Computed values

orthorhombic LaAuZn2Ga (space group F222, #22) was studied in DFT (PBEsol), where its mean atomic volume equals 20 Å³/atom.